First-principles data

Formula  Symmetry  Case  Theory  Change in net spin moment caused by a single vacancy [Bohr magnetons]
SiC  Pnnm, #58  neutral Si vacancy (V_{Si})  r²SCAN  0.00
Nb4ZnC2  P63/mmc, #194  neutral C vacancy (V_{C})  r²SCAN  0.00